Computed values

α-quartz SiO2(10-10) with 7.6 vicinal silanols per nm², band of the O-H stretch of hydrogen-bonded OH bonded to Si (3 modes per cell) at the reacting site before the step O-H* + HfCl4 → O-HfCl3* + HCl, 1.3 nm² cell by rev-vdW-DF2 (remark: not checked against measurements) -> infrared intensity (per cell, field normal to the surface) 2.0 km/mol